{"formula": "rhombohedral Ti5CN4", "sg": "R-3m", "xc": "PBEsol, harmonic", "lowest zone-centre optic phonon wavenumber calculated with PBEsol (negative when imaginary) [cm^-1]": 150, "highest zone-centre vibrational frequency in PBEsol neglecting LO–TO splitting [cm^-1]": 680, "min ωph(q) over cell-doubling q (PBEsol, < 0 if imaginary) [cm^-1]": 85, "most negative imaginary-mode wavenumber calculated with the PBEsol functional (0 if none) [cm^-1]": 0, "maximum phonon frequency (PBEsol) [cm^-1]": 700, "⟨ωph⟩ from PBEsol [cm^-1]": 411}
{"formula": "D03 triiron aluminide", "xc": "PBEsol, harmonic", "lowest zone-centre optic phonon wavenumber calculated with PBEsol (negative when imaginary) [cm^-1]": 216, "highest zone-centre vibrational frequency in PBEsol neglecting LO–TO splitting [cm^-1]": 369, "min ωph(q) over cell-doubling q (PBEsol, < 0 if imaginary) [cm^-1]": 106, "most negative imaginary-mode wavenumber calculated with the PBEsol functional (0 if none) [cm^-1]": 0, "maximum phonon frequency (PBEsol) [cm^-1]": 385, "⟨ωph⟩ from PBEsol [cm^-1]": 240}
{"formula": "trigonal Sr2Cd6In", "sg": "P-3m1", "case": "element: Sr", "xc": "PBEsol, harmonic", "lowest zone-centre optic phonon wavenumber calculated with PBEsol (negative when imaginary) [cm^-1]": 53, "highest zone-centre vibrational frequency in PBEsol neglecting LO–TO splitting [cm^-1]": 144, "min ωph(q) over cell-doubling q (PBEsol, < 0 if imaginary) [cm^-1]": 12, "most negative imaginary-mode wavenumber calculated with the PBEsol functional (0 if none) [cm^-1]": 0, "maximum phonon frequency (PBEsol) [cm^-1]": 147, "⟨ωph⟩ from PBEsol [cm^-1]": 85}
{"formula": "langbeinite-type K2Mg2Be3F12", "xc": "PBEsol, harmonic", "lowest zone-centre optic phonon wavenumber calculated with PBEsol (negative when imaginary) [cm^-1]": -20, "highest zone-centre vibrational frequency in PBEsol neglecting LO–TO splitting [cm^-1]": 907, "min ωph(q) over cell-doubling q (PBEsol, < 0 if imaginary) [cm^-1]": -28, "most negative imaginary-mode wavenumber calculated with the PBEsol functional (0 if none) [cm^-1]": -28, "maximum phonon frequency (PBEsol) [cm^-1]": 916}